Q: What does DFT-PBEsol give for the (100) surface of CoPd3Ni4 in I4/mmm (5.5 Å film)?
A: The γ_surf is 2.2 J/m^2.

Q: What does DFT-PBEsol give for Y4CBi2 in Fmmm?
A: The density of states within about 0.4 eV of the Fermi energy is 0.695 states/eV per atom.

Q: What does r2SCAN+rVV10 give for the (100) surface of Sc2MnRh3 in Cmmm (6.5 Å film)?
A: The net magnetic moment μ is 0.8 μ_B/atom.

Q: What does r2SCAN-L give for Ca2Pb4Te2Se3S in Pmmm?
A: The median energy of optical transitions is 3.280 eV.